1. Mg2Hg2Se3Te in Cm: PW91 calculated smallest direct gap 0.277 eV